DFT-r2SCAN predicts that MgHfPd2 (Fm-3m) has a unit-cell edge length a of 6.477 angstrom, a calculated density of 10.16 g cm⁻³ and a mean NN distance of 2.804 angstrom.